DFT results

## Gd3Sn7 [Cmmm], (110) surface, ending in half a plane of Sn over Sn and Gd
DFT (r2SCAN) results
moment within spheres of topmost atoms (Gd): 7.19 μB